At the r2SCAN level, SrCaZnSi3 [Fmmm] shows an electrons per atom (filled shells, Zn 3d) of 9.9, a band centre from the Fermi level (filled shells, Zn 3d) of -8.20 eV, an electrons per atom (filled shells, Si 3p) of 3.6 and a band centre from the Fermi level (filled shells, Si 3p) of -3.49 eV.
According to r2SCAN, ScPt<sub>2</sub>Sn<sub>2</sub> intermetallic [P2<sub>1</sub>/m] has an electrons per atom (filled shells, Sc 3d) of 1.8, a band centre from the Fermi level (filled shells, Sc 3d) of -2.77 eV, an electrons per atom (filled shells, Pt 5d) of 9.0, a band centre from the Fermi level (filled shells, Pt 5d) of -3.86 eV, an electrons per atom (filled shells, Sn 5s) of 1.4 and a band centre from the Fermi level (filled shells, Sn 5s) of -7.87 eV.
At the r2SCAN+rVV10 level, TaMoSe<sub>4</sub> (tantalum molybdenum selenide) [P-6m2] shows an electrons per atom (filled shells, Ta 5d) of 3.9, an electrons per atom (filled shells, Mo 4d) of 5.2, a band centre from the Fermi level (filled shells, Mo 4d) of -2.86 eV, an electrons per atom (filled shells, Se 4p) of 4.3 and a band centre from the Fermi level (filled shells, Se 4p) of -3.26 eV.
At the r2SCAN level, ThCrB<sub>4</sub> (thorium chromium boride) [Pbam] shows an electrons per atom (filled shells, Th 6d) of 2.5, a band centre from the Fermi level (filled shells, Th 6d) of -4.13 eV, an electrons per atom (filled shells, Th 5f) of 0.6, a band centre from the Fermi level (filled shells, Th 5f) of -2.56 eV, an electrons per atom (filled shells, Cr 3d) of 4.9 and a band centre from the Fermi level (filled shells, Cr 3d) of -2.31 eV.
At the r2SCAN+U level, ZnGa<sub>2</sub>VO<sub>6</sub> (zinc gallium vanadium oxide) [C2/c] shows an electrons per atom (filled shells, V 3d) of 2.9, a band centre from the valence band top (filled shells, V 3d) of -3.49 eV, an electrons per atom (filled shells, O 2p) of 5.0 and a band centre from the valence band top (filled shells, O 2p) of -3.81 eV.
According to r2SCAN+U, Ba<sub>3</sub>CrU<sub>2</sub>O<sub>9</sub> (barium chromium uranium oxide) [Cm] has an electrons per atom (filled shells, U 5f) of 2.7, a band centre from the valence band top (filled shells, U 5f) of -2.44 eV, an electrons per atom (filled shells, O 2p) of 4.9 and a band centre from the valence band top (filled shells, O 2p) of -4.53 eV.
At the r2SCAN level, CaPdO3 [Pnma] shows an electrons per atom (filled shells, Pd 4d) of 7.9, a band centre from the valence band top (filled shells, Pd 4d) of -3.83 eV, an electrons per atom (filled shells, O 2p) of 5.0 and a band centre from the valence band top (filled shells, O 2p) of -2.58 eV.
According to r2SCAN+rVV10, BrCl<sub>4</sub>PuTl<sub>2</sub> [R-3m] has an electrons per atom (filled shells, Br 4p) of 5.4, a band centre from the valence band top (filled shells, Br 4p) of -2.11 eV, an electrons per atom (filled shells, Cl 3p) of 5.3 and a band centre from the valence band top (filled shells, Cl 3p) of -3.37 eV.
According to r2SCAN+rVV10, C<sub>14</sub>H<sub>15</sub>N<sub>3</sub>S [P-1] has an electrons per atom (filled shells, C 2p) of 2.8, a band centre from the valence band top (filled shells, C 2p) of -5.03 eV, an electrons per atom (filled shells, H 1s) of 0.6, a band centre from the valence band top (filled shells, H 1s) of -5.84 eV, an electrons per atom (filled shells, N 2p) of 3.5 and a band centre from the valence band top (filled shells, N 2p) of -5.67 eV.
At the r2SCAN level, MgSnP2O7 [P-1] shows an electrons per atom (filled shells, Sn 5s) of 1.8, a band centre from the valence band top (filled shells, Sn 5s) of -3.49 eV, an electrons per atom (filled shells, Sn 5p) of 1.0, a band centre from the valence band top (filled shells, Sn 5p) of -4.52 eV, an electrons per atom (filled shells, P 3p) of 1.1 and a band centre from the valence band top (filled shells, P 3p) of -6.88 eV.
At the r2SCAN level, Ni<sub>4</sub>Cu<sub>2</sub>Zn intermetallic [C2/m] shows an electrons per atom (filled shells, Ni 3d) of 8.9, a band centre from the Fermi level (filled shells, Ni 3d) of -1.79 eV, an electrons per atom (filled shells, Cu 3d) of 9.8, a band centre from the Fermi level (filled shells, Cu 3d) of -3.09 eV, an electrons per atom (filled shells, Zn 3d) of 10 and a band centre from the Fermi level (filled shells, Zn 3d) of -7.44 eV.
According to r2SCAN, ScHfCo2Al4 [Amm2] has an electrons per atom (filled shells, Sc 3d) of 1.9, a band centre from the Fermi level (filled shells, Sc 3d) of -1.90 eV, an electrons per atom (filled shells, Hf 5d) of 3.1, a band centre from the Fermi level (filled shells, Hf 5d) of -2.30 eV, an electrons per atom (filled shells, Co 3d) of 8.0 and a band centre from the Fermi level (filled shells, Co 3d) of -1.56 eV.
At the r2SCAN+U level, BaFe<sub>2</sub>O<sub>14</sub>P<sub>4</sub> [P-1] shows an electrons per atom (filled shells, O 2p) of 5.1 and a band centre from the valence band top (filled shells, O 2p) of -2.82 eV.
According to r2SCAN, TmNiAl<sub>2</sub> intermetallic [Cmcm] has an electrons per atom (filled shells, Tm 5d) of 2.2, a band centre from the Fermi level (filled shells, Tm 5d) of -2.36 eV, an electrons per atom (filled shells, Ni 3d) of 8.9, a band centre from the Fermi level (filled shells, Ni 3d) of -2.21 eV, an electrons per atom (filled shells, Al 3p) of 2.3 and a band centre from the Fermi level (filled shells, Al 3p) of -2.96 eV.
At the r2SCAN level, Zr<sub>6</sub>RhPt intermetallic [I4/mmm] shows an electrons per atom (filled shells, Zr 4d) of 3.1, a band centre from the Fermi level (filled shells, Zr 4d) of -1.64 eV, an electrons per atom (filled shells, Rh 4d) of 8.3, a band centre from the Fermi level (filled shells, Rh 4d) of -2.80 eV, an electrons per atom (filled shells, Pt 5d) of 8.9 and a band centre from the Fermi level (filled shells, Pt 5d) of -4.16 eV.
According to r2SCAN+rVV10, Na2SrUTe4 [I-4m2] has an electrons per atom (filled shells, U 6d) of 2.4, an electrons per atom (filled shells, U 5f) of 3.0, a band centre from the valence band top (filled shells, U 5f) of -0.59 eV, an electrons per atom (filled shells, Te 5s) of 1.7, a band centre from the valence band top (filled shells, Te 5s) of -10.09 eV and an electrons per atom (filled shells, Te 5p) of 4.9.
According to r2SCAN, Ce2C2Cl [C2/c] has an electrons per atom (filled shells, Cl 3p) of 5.4 and a band centre from the Fermi level (filled shells, Cl 3p) of -6.27 eV.
At the r2SCAN level, COSc<sub>6</sub>Zn<sub>2</sub> [Fm-3m] shows an electrons per atom (filled shells, O 2p) of 5.0 and a band centre from the Fermi level (filled shells, O 2p) of -6.54 eV.
At the r2SCAN level, LiTlHfF<sub>6</sub> (lithium thallium hafnium fluoride) [P-31c] shows an electrons per atom (filled shells, Tl 6s) of 1.9, a band centre from the valence band top (filled shells, Tl 6s) of -1.21 eV, an electrons per atom (filled shells, Tl 6p) of 0.3, a band centre from the valence band top (filled shells, Tl 6p) of -3.08 eV, an electrons per atom (filled shells, Hf 5d) of 1.5 and a band centre from the valence band top (filled shells, Hf 5d) of -3.80 eV.
At the r2SCAN+rVV10 level, C<sub>10</sub>H<sub>7</sub>N<sub>3</sub> [P-1] shows an electrons per atom (filled shells, C 2p) of 2.6, a band centre from the valence band top (filled shells, C 2p) of -4.57 eV, an electrons per atom (filled shells, H 1s) of 0.7, a band centre from the valence band top (filled shells, H 1s) of -4.94 eV, an electrons per atom (filled shells, N 2p) of 3.4 and a band centre from the valence band top (filled shells, N 2p) of -3.30 eV.
At the r2SCAN level, Nb<sub>4</sub>Co<sub>2</sub>N (niobium cobalt nitride) [Fd-3m] shows an electrons per atom (filled shells, Nb 4d) of 4.1, a band centre from the Fermi level (filled shells, Nb 4d) of -2.54 eV, an electrons per atom (filled shells, Co 3d) of 7.7, a band centre from the Fermi level (filled shells, Co 3d) of -2.34 eV, an electrons per atom (filled shells, N 2p) of 4.0 and a band centre from the Fermi level (filled shells, N 2p) of -5.93 eV.
According to r2SCAN, K<sub>2</sub>AcReN<sub>4</sub> (potassium actinium rhenium nitride) [I-4] has an electrons per atom (filled shells, K 3p) of 6.0, a band centre from the valence band top (filled shells, K 3p) of -13.73 eV, an electrons per atom (filled shells, Ac 6d) of 1.5, a band centre from the valence band top (filled shells, Ac 6d) of -2.38 eV, an electrons per atom (filled shells, Ac 5f) of 0.4 and a band centre from the valence band top (filled shells, Ac 5f) of -1.83 eV.
At the r2SCAN level, ScMnIn<sub>5</sub> intermetallic [P4/mmm] shows an electrons per atom (filled shells, Sc 3d) of 2.0, a band centre from the Fermi level (filled shells, Sc 3d) of -1.85 eV, an electrons per atom (filled shells, Mn 3d) of 5.7, a band centre from the Fermi level (filled shells, Mn 3d) of -2.90 eV, an electrons per atom (filled shells, In 5s) of 1.2 and a band centre from the Fermi level (filled shells, In 5s) of -5.78 eV.
At the r2SCAN level, Au2In3Al [P-4m2] shows an electrons per atom (filled shells, Al 3p) of 2.1 and a band centre from the Fermi level (filled shells, Al 3p) of -3.68 eV.
According to r2SCAN, La<sub>3</sub>MgIr<sub>2</sub> intermetallic [Ibam] has an electrons per atom (filled shells, La 5d) of 2.2, a band centre from the Fermi level (filled shells, La 5d) of -2.25 eV, an electrons per atom (filled shells, La 4f) of 0.2, a band centre from the Fermi level (filled shells, La 4f) of -2.29 eV, an electrons per atom (filled shells, Ir 5d) of 8.1 and a band centre from the Fermi level (filled shells, Ir 5d) of -2.60 eV.
According to r2SCAN, LaYZn2Ga2 [P-3m1] has an electrons per atom (filled shells, Zn 3d) of 9.9, a band centre from the Fermi level (filled shells, Zn 3d) of -7.42 eV, an electrons per atom (filled shells, Ga 4s) of 1.3, a band centre from the Fermi level (filled shells, Ga 4s) of -6.43 eV, an electrons per atom (filled shells, Ga 4p) of 2.9 and a band centre from the Fermi level (filled shells, Ga 4p) of -1.94 eV.
According to r2SCAN, LaGaGe (lanthanum gallium germanide) [P3m1] has an electrons per atom (filled shells, La 5d) of 2.1, a band centre from the Fermi level (filled shells, La 5d) of -2.47 eV, an electrons per atom (filled shells, La 4f) of 0.2, a band centre from the Fermi level (filled shells, La 4f) of -1.82 eV, an electrons per atom (filled shells, Ga 4s) of 1.1 and a band centre from the Fermi level (filled shells, Ga 4s) of -7.02 eV.
At the r2SCAN level, IrPtGa<sub>4</sub> intermetallic [I4<sub>1</sub>/amd] shows an electrons per atom (filled shells, Ga 4p) of 1.9 and a band centre from the Fermi level (filled shells, Ga 4p) of -4.11 eV.
At the r2SCAN+rVV10 level, La4RhPSe2 [P2/m] shows an electrons per atom (filled shells, La 5d) of 2.0, a band centre from the Fermi level (filled shells, La 5d) of -2.85 eV, an electrons per atom (filled shells, La 4f) of 0.2, a band centre from the Fermi level (filled shells, La 4f) of -2.36 eV, an electrons per atom (filled shells, Rh 4d) of 8.4 and a band centre from the Fermi level (filled shells, Rh 4d) of -2.57 eV.
According to r2SCAN, CaTaIr2Al [I-4m2] has an electrons per atom (filled shells, Ta 5d) of 3.9, a band centre from the Fermi level (filled shells, Ta 5d) of -3.11 eV, an electrons per atom (filled shells, Ir 5d) of 8.1, a band centre from the Fermi level (filled shells, Ir 5d) of -3.33 eV, an electrons per atom (filled shells, Al 3p) of 2.3 and a band centre from the Fermi level (filled shells, Al 3p) of -3.78 eV.
According to r2SCAN, AgC<sub>4</sub>K<sub>3</sub>N<sub>4</sub>S<sub>4</sub> [P2<sub>1</sub>/c] has an electrons per atom (filled shells, N 2p) of 3.7, a band centre from the valence band top (filled shells, N 2p) of -3.20 eV, an electrons per atom (filled shells, S 3p) of 4.4 and a band centre from the valence band top (filled shells, S 3p) of -2.36 eV.
At the r2SCAN+rVV10 level, K<sub>3</sub>Ca<sub>2</sub>NpSe<sub>6</sub> (potassium calcium neptunium selenide) [C2/m] shows an electrons per atom (filled shells, K 3p) of 6.0, a band centre from the valence band top (filled shells, K 3p) of -13.06 eV, an electrons per atom (filled shells, Np 6d) of 2.5, an electrons per atom (filled shells, Np 5f) of 3.9, a band centre from the valence band top (filled shells, Np 5f) of -0.86 eV and an electrons per atom (filled shells, Se 4p) of 5.0.